At the DFT (r2SCAN) level, AlPtNb (130) (#63) shows a work function Φ of 4.64 eV.

According to DFT (r2SCAN), Al₂BeCo₃ (110) (#123) (ISPIN = 1) has a work function Φ of 4.85 eV.

According to DFT (PBEsol), the (100) surface of BaLaNi4In4 (P2/m) (no spin) has a work function Φ of 2.10 eV.

At the DFT (r2SCAN) level, Ir₃OsY₂ (202̄5) (#166) shows a work function Φ of 3.51 eV.

At the DFT (r2SCAN) level, the (0001) surface of BaZr2TaC2N2 (R-3m) shows a work function Φ of 2.55 eV.

At the DFT (r2SCAN) level, the (0001) surface of CaHf2ZrN4 (P63/mmc) shows a work function Φ of 3.20 eV.

At the DFT (r2SCAN) level, the (012) surface of NbOsSi (Pnma) shows a work function Φ of 4.36 eV.

At the DFT (r2SCAN) level, AuMo₂Ti (211) (#131) shows a work function Φ of 4.24 eV.

According to DFT (r2SCAN), AlPt₂NiFe₂ (111) (#10) has a work function Φ of 4.81 eV.

According to r²SCAN+rVV10, VTiC₂ (101̄4) (#166) has a work function Φ of 4.17 eV.

According to DFT (r2SCAN), the (10-12) surface of LuReC2 (P63/mmc) has a work function Φ of 4.28 eV.

According to DFT (r2SCAN), Ir₃Os₃W (112̄0) (#176) has a work function Φ of 4.82 eV.

According to DFT (r2SCAN), Ga₈Pt₃Tm₃ (112) (#71) has a work function Φ of 4.02 eV.

At the DFT (r2SCAN) level, IrOsY (001) (#74) shows a work function Φ of 3.98 eV.

According to DFT (r2SCAN), Tc₂V₂Ti (101) (#139) has a work function Φ of 4.07 eV.

At the r²SCAN+rVV10 level, the (0001) surface of Ti16N17 (P-6m2) shows a work function Φ of 6.91 eV.

At the r²SCAN+rVV10 level, PdRbCsGe₂ (101̄) (#2) shows a work function Φ of 2.19 eV.

At the DFT (r2SCAN) level, Os₄Ta₃Li (116) (#139) shows a work function Φ of 4.31 eV.

According to DFT (PBEsol), CuBaSi (201) (#198) has a work function Φ of 3.10 eV.

At the DFT (r2SCAN) level, the (001) surface of Ru2AlGe2 (I4/mmm) shows a work function Φ of 4.61 eV.

At the DFT (r2SCAN) level, C15 Zn₂Zr (100) shows a work function Φ of 3.64 eV.

At the DFT (PBEsol) level, Au₂AgZr₆ (133) (#69) shows a work function Φ of 3.95 eV.

According to DFT (r2SCAN), NiCrB₃ (010) (#63) has a work function Φ of 5.05 eV.

At the DFT (r2SCAN) level, Zr₃O₂ (0001) (#167) shows a work function Φ of 4.10 eV.